GGA-PBEsol gives Cu3AsSe4 (space group P-43m) an electronic density of states near the Fermi level (within about 0.4 eV) of 0.445 states/eV per atom.
PET-OMat-S (machine-learned potential) predicts that Cu4Cd2TiSnSe4Te4 (space group Amm2) has a Hill shear modulus of 16.15 GPa, a Young's modulus (Voigt–Reuss–Hill average) of 43.72 GPa, a highest phonon frequency at q = 0 for the cell used in the calculation of 294.6 cm^-1, an enthalpy of mixing ΔH_mix from the Fmm2 end members Cu2CdSnSe2Te2 and Cu2CdTiSe2Te2 of 1.713 meV/atom, a Poisson's ratio (Hill) of 0.353 and an isotropic aggregate V_P of 3.567 km s⁻¹.
HSE predicts that O7 Se1 Si1 Sn3 (space group C2) (remark: doubtful: it includes the strain energy of another functional's geometry) has a formation energy per atom of -1.4 eV per atom.
GGA-PBEsol gives Y_{Zn}^{×} in Sc2 Y1 Zn1 (space group P4/mmm) (32-atom simulation cell, with respect to the elemental phases) a ΔE_f of 1.7 eV.
GGA-PBEsol predicts that Mn_{Ag} in hexagonal close-packed Ag (1 of 36 replaced) has an electronic density of states near the Fermi level (within about 0.4 eV) of 0.311 states/eV per atom, a degree of spin polarisation around E_F of -7.26 % and a maximum local spin moment of 4.229 μB.
GGA-PBEsol gives C3 Ge2 Si2 Sn1 (space group P1) a formation energy per atom of 0.4 eV per atom.
GGA-PBEsol gives Ag7 Au1 Ca2 P4 (space group Pm) an average volume per atom of 18 Å^3/atom.
r²SCAN predicts that Mo_{Ag}^{×} (site 1 of 2) in Ag2 Al1 Mo12 Pt1 (space group P2/m) (periodic cell with 32 atoms) has an electronic density of states near the Fermi level (within about 0.4 eV) of 0.681 states/eV per atom.
r²SCAN predicts that the (001) surface of WHg2TlF6 (space group Immm) (9.7 Å film) has an electronic density of states near the Fermi level (within about 0.2 eV) of 1.547 states/eV per atom.
optB86b-vdW gives Fe2Co2SiGe (space group Pmn21) (remark: doubtful: it includes the strain energy of another functional's geometry) a formation energy per atom of -0.2 eV per atom.
GGA-PBEsol gives Pd8 Ti1 V3 (space group C2/m) (remark: doubtful: it relaxed to a cell whose proportions differ from the given one's by over 8%) an electronic density of states near the Fermi level (within about 0.4 eV) of 0.817 states/eV per atom, a highest phonon frequency at q = 0 for the cell used in the calculation of 250.0 cm^-1 and an enthalpy of mixing ΔH_mix from the Immm end members VPd2 and TiPd2 of 0.509 meV/atom.
r²SCAN gives the (100) facet of Ag1 Al1 Se4 Zn2 (space group I-42m) (11.5 Å slab) a surface energy of 0.6 J/m2.
MACE-MPA-0 (machine-learned potential) predicts that S_{O} (site 2 of 2) in ScAlO3 perovskite (1 of 24 replaced) has a ΔE_sub of 5.3 eV.
r²SCAN predicts that Al1 Cu1 Zn2 (space group Pmmn) has an average volume per atom of 14 Å^3/atom.
GGA-PBEsol gives C1 Ga1 Zr2 (space group R3m) an electronic density of states near the Fermi level (within about 0.4 eV) of 0.458 states/eV per atom.
r²SCAN gives C1 Pb1 Y3 (space group Pm-3m) an electronic density of states near the Fermi level (within about 0.4 eV) of 0.436 states/eV per atom, a Hill shear modulus of 64.12 GPa, a Young's modulus (Voigt–Reuss–Hill average) of 153.1 GPa, a stiffness matrix element C11 of 179.8 GPa, a stiffness matrix element C12 of 35.09 GPa and a stiffness matrix element C44 of 59.15 GPa.
GGA-PBEsol gives C_{i}^{×} in Nb5 S2 (space group P-1) (periodic cell with 28 atoms) an electronic density of states near the Fermi level (within about 0.4 eV) of 0.692 states/eV per atom.
MACE-MPA-0 (machine-learned potential) gives Fe2 Ir1 Rh6 (space group C2/m) a B_0 of 242 GPa.
r²SCAN gives Al_{B} in As6 B1 Ga1 In4 (space group P1) (1 of 4 replaced) a ΔE_sub of -2.9 eV.
HSE predicts that Ge4STe3 (space group Cm) has a lattice parameter a of 23.91 Å, a b of 8.107 Å and a length of lattice vector c of 4.368 Å.
HSE predicts that breyite (CaSiO3) (space group P-1) has a computed maximum gap around the Fermi energy of 6.578 eV and a computed HOMO-LUMO energy gap ΔE_HL of 6.578 eV.
r²SCAN predicts that a neutral Rh vacancy (site 2 of 3) in La2Rh4AgAs3 (space group P-4m2) (30-atom cell, from the pure elements) has a ΔE_f of 1.5 eV.
GGA-PBEsol predicts that a neutral Co-on-Cu antisite (site 4 of 5) in Co2NiCu5 (space group Pmm2) (32-atom cell, from the pure elements) has a ΔE_f of 0.5 eV.
HISS gives a (001)-oriented film of Ca1 Mg1 S2 (around 8 Å in thickness, indices relative to the ordered structure's axes, outermost Mg exchanged for Cd) a computed E_gap of 3.9 eV.
HSE gives W4Mn (space group I4/m) (remark: doubtful: it includes the strain energy of another functional's geometry) a formation energy per atom of 0.3 eV per atom.
v2-sregTM predicts that Ti_{Co} in CsCl-type CoSi (doped with 12.5% titanium) has an electronic density of states near the Fermi level (within about 0.4 eV) of 0.588 states/eV per atom, a degree of spin polarisation around E_F of -20.35 %, a total spin moment m_s of the cell of 3.857 μB and a maximum local spin moment of 0.760 μB.
r2SCAN+rVV10 predicts that perovskite InCrO3 (remark: not the ground state; doubtful: it includes the strain energy of another functional's geometry) has a formation energy per atom of -2.2 eV per atom.
PET-OMAD-S (machine-learned potential) predicts that the (11-20) facet of Ge1 Ru1 Ta1 (space group P-6m2) (10.6 Å slab) has a surface energy of 2.3 J/m2.
PET-OMAD-S (machine-learned potential) predicts that Hf2 N5 Nb1 Zr2 (space group Imm2) has a Hill shear modulus of 136.4 GPa, a Young's modulus (Voigt–Reuss–Hill average) of 348.1 GPa, a Poisson's ratio (Hill) of 0.276, an isotropic aggregate V_P of 6.553 km s⁻¹, a transverse sound velocity v_t of the polycrystalline aggregate of 3.647 km s⁻¹ and a Debye temperature Θ_D from the average sound velocity of 537.7 K.
GGA-PBEsol gives Co1 Ru1 Ta1 (space group P63/mmc) a computed E_gap of 0.0 eV.
DFT-LDA gives the (010) facet of Pd2 Sb1 Sr1 (space group Pnma) (10.6 Å slab) an electronic density of states near the Fermi level (within about 0.2 eV) of 0.375 states/eV per atom.
HSE gives the (010) surface of CuGa2AsSe2 (space group Cmc21) (10.3 Å film) an ionization potential of 5.4 eV.